Computed values

## AlCu2 in I4_1/amd, (001) facet, 22.2-Å-thick slab
WC results
remark: doubtful: it includes the strain energy of another functional's geometry
surface energy: 1.60 J/m2